| compound | symmetry | case | theory | remark | E_f [eV atom⁻¹] |
|---|---|---|---|---|---|
| Cr2CoTe4 | C2/m, #12 | - | PBEsol | - | -0.11 |
| Ru4YAs2P10 | P1, #1 | - | PBEsol | - | -0.67 |
| Ga3In5Se6S2 | P3m1, #156 | - | PBEsol+D3 | doubtful: it includes the strain energy of another functional's geometry | -0.55 |
| La8PdSn2 | C2/m | - | AM05 | doubtful: it includes the strain energy of another functional's geometry | -0.43 |
| PtNiSc2Se7 | Imma, #74 | - | PET-OMat-S (machine-learned potential) | - | -0.82 |
| AgLi2PSe4 | I-42m, #121 | - | PET-OMAD-S (machine-learned potential) | - | -0.52 |
| In2Bi2Sb2Te9 | Cm, #8 | 2D form, layer number N = 1 | PET-OMat-S (machine-learned potential) | doubtful: it includes the strain energy of another functional's geometry | -0.20 |
| Sc4Si3Ge | Cm, #8 | - | PBEsol | - | -0.90 |
| AuLaSi | P-6m2, #187 | - | PET-OMat-S (machine-learned potential) | - | -0.86 |
| InGaSe3 | Cmc21, #36 | - | TM | doubtful: it includes the strain energy of another functional's geometry | -0.57 |
| CoRu5NbTa3 | Cm, #8 | - | HSE06 | doubtful: it includes the strain energy of another functional's geometry | -0.39 |
| B4PAs2Sb | R3m, #160 | - | r²SCAN+rVV10 | - | -0.02 |